Within DFT (r2SCAN), an In atom (bonded to 6 O; 3.93 Å from the defect) at an O vacancy (charge +2; the missing O was bonded to 4 In; nearest metals In at 2.3 Å, In at 2.3 Å, In at 2.5 Å, In at 2.6 Å and Ga at 3.7 Å) in amorphous In-Ga-Zn oxide (In:Ga:Zn = 4:1:1) (remark: not checked against measurements; a learned potential made the glass; without the cell's charged background, about 0.2 eV higher per unit of positive charge; with the core hole its sign may differ) is found to have an initial-state In 1s binding-energy shift (relative to its element's mean in the defect-free film) of 0.05 eV and an initial-state In 1s binding-energy shift (relative to the same atom without the defect) of 0.14 eV.
Within DFT (r2SCAN), an In atom (bonded to 6 O; 3.99 Å from the defect) at interstitial H (charge -1; as a hydroxyl; nearest metals Ga at 2.3 Å, Ga at 2.4 Å, Ga at 2.5 Å, In at 2.5 Å and In at 2.8 Å) in amorphous oxide with a metal composition of In:Ga:Zn = 2:3:1 (remark: not checked against measurements; a learned potential made the glass; it may ionize in a larger cell; metals trap two of the electrons, and in HSE06 such forms are almost never as stable as charge +1; without the cell's charged background, about 0.2 eV higher per unit of positive charge; with the core hole its sign may differ) is found to have an initial-state In 1s binding-energy shift (relative to its element's mean in the defect-free film) of 0.01 eV and an initial-state In 1s binding-energy shift (relative to the same atom without the defect) of -0.03 eV.
Within DFT (r2SCAN), an In atom (with a share of the trapped electrons; neighbours O at 2.06, 2.11 and 2.13 Å; nearest metal In at 2.86 Å; 5.0 Å from the defect) at interstitial H (charge -1; as a hydroxyl; nearest metals Zn at 2.4 Å, In at 2.6 Å, In at 3.0 Å, Ga at 3.2 Å and Ga at 3.2 Å) in amorphous InGaZnO4 with a low mass density of 5.24 g cm⁻³ (remark: not checked against measurements; a learned potential made the glass; metals trap two of the electrons, and in HSE06 such forms are almost never as stable as charge +1; includes a lasting rearrangement of the glass; without the cell's charged background, about 0.2 eV higher per unit of positive charge; with the core hole its sign may differ) is found to have an initial-state In 1s binding-energy shift (relative to its element's mean in the defect-free film) of 0.43 eV and an initial-state In 1s binding-energy shift (relative to the same atom without the defect) of 0.47 eV.
Within DFT (r2SCAN), an In atom (bonded to 6 O; 2.94 Å from the defect) at interstitial H (charge +1; as a hydroxyl; nearest metals In at 2.9 Å, In at 2.9 Å, In at 2.9 Å, In at 3.1 Å and In at 3.1 Å) in amorphous In2O3 (a-In2O3) (remark: not checked against measurements; a learned potential made the glass; without the cell's charged background, about 0.2 eV higher per unit of positive charge; with the core hole its sign may differ) is found to have an initial-state In 1s binding-energy shift (relative to its element's mean in the defect-free film) of 0.09 eV and an initial-state In 1s binding-energy shift (relative to the same atom without the defect) of 0.17 eV.
Within DFT (r2SCAN), an In atom (bonded to 6 O; 3.02 Å from the defect) at interstitial H (charge -1; as a hydroxyl; nearest metals Zn at 2.3 Å, Zn at 2.6 Å, Zn at 2.6 Å, In at 2.7 Å and Ga at 3.0 Å) in amorphous oxide with a metal composition of In:Ga:Zn = 5:1:3 (remark: not checked against measurements; a learned potential made the glass; it may ionize in a larger cell; metals trap two of the electrons, and in HSE06 such forms are almost never as stable as charge +1; without the cell's charged background, about 0.2 eV higher per unit of positive charge; with the core hole its sign may differ) is found to have an initial-state In 1s binding-energy shift (relative to its element's mean in the defect-free film) of 0.14 eV and an initial-state In 1s binding-energy shift (relative to the same atom without the defect) of 0.29 eV.
Within DFT (r2SCAN), an In atom (bonded to 5 O and 1 H; to 6 O without the defect; 2.31 Å from the defect) at an O vacancy holding one H (charge -1; as H on metal; the missing O was bonded to 2 In, 1 Ga and 1 Zn; nearest metals Zn at 1.9 Å, In at 2.0 Å, In at 2.5 Å, Ga at 2.6 Å and Zn at 3.2 Å) in amorphous oxide with a metal composition of In:Ga:Zn = 2:1:2 (remark: not checked against measurements; a learned potential made the glass; metals trap two of the electrons, and in HSE06 such forms are almost never as stable as charge +1; without the cell's charged background, about 0.2 eV higher per unit of positive charge; with the core hole its sign may differ) is found to have an initial-state In 1s binding-energy shift (relative to its element's mean in the defect-free film) of 0.04 eV and an initial-state In 1s binding-energy shift (relative to the same atom without the defect) of 0.32 eV.
Within DFT (r2SCAN), an In atom (bonded to 5 O; 3.58 Å from the defect) at an O vacancy holding one H (charge +1; as H on metal; the missing O was bonded to 1 Ga and 2 Zn; nearest metals Ga at 1.8 Å, Zn at 1.9 Å, Zn at 2.3 Å, Zn at 2.6 Å and Ga at 3.3 Å) in amorphous oxide with a metal composition of In:Ga:Zn = 1:3:6 (remark: not checked against measurements; a learned potential made the glass; without the cell's charged background, about 0.2 eV higher per unit of positive charge; with the core hole its sign may differ) is found to have an initial-state In 1s binding-energy shift (relative to its element's mean in the defect-free film) of 0.28 eV and an initial-state In 1s binding-energy shift (relative to the same atom without the defect) of 0.06 eV.
An In atom (bonded to 6 O; 3.31 Å from the defect) at interstitial H (charge -1; as H on metal; nearest metals Zn at 1.6 Å, Zn at 1.7 Å, Zn at 2.6 Å, Zn at 2.6 Å and Zn at 2.8 Å) in amorphous InZnO_x (In/Zn = 1/3) was studied in DFT (r2SCAN) (remark: not checked against measurements; a learned potential made the glass; usually not the lowest form at this charge; includes a lasting rearrangement of the glass; without the cell's charged background, about 0.2 eV higher per unit of positive charge; with the core hole its sign may differ), where its initial-state In 1s binding-energy shift (relative to its element's mean in the defect-free film) equals -0.18 eV and its initial-state In 1s binding-energy shift (relative to the same atom without the defect) equals 0.17 eV.